Task: estimate the rev-vdW-DF2 result for the band of the Si-O stretch of OH bonded to Si (the higher in wavenumber of 2 such; one mode per cell) at the reacting site before the step Hf-O-H* + SiMe3(NMe2) → Hf-O-SiMe3* + HNMe2 (earlier: HfCl4 binds at O-H and loses Cl as HCl, then H2O replaces the grafted group's Cl with OH, releasing HCl (three times)) on α-cristobalite SiO2(101) with 4.9 single silanols per nm² (1.6 nm² cell).
Answer: average length of the stretching bonds 1.630 angstrom